With B2GP-PLYP-D3(BJ)//ωB97X-D3(BJ), we obtain for the gas-phase electron-impact dissociative ionization SF5Br + e⁻ → Br⁺ + SF5 + 2e⁻ (remark: not checked against measurements) a thermodynamic threshold energy at 0 K of 13.44 eV.